unsupported 6-cation-layer (101) slab cleaved from ferroelectric o-HfO2 (Pca21), polar axis c, with 1 × (F⁻ added on the positive face and O replaced by F on the negative face) per 36 Å² cell by r2SCAN+rVV10 (remark: not checked against measurements) => effective coordination number in cation layer 1 (counted from the polarization's positive face) 5.2, effective coordination number in cation layer 2 (counted from the polarization's positive face) 6.7, effective coordination number in cation layer 3 (counted from the polarization's positive face) 6.8, effective coordination number in cation layer 4 (counted from the polarization's positive face) 6.8, effective coordination number in cation layer 5 (counted from the polarization's positive face) 6.6, effective coordination number in cation layer 6 (counted from the polarization's positive face) 5.1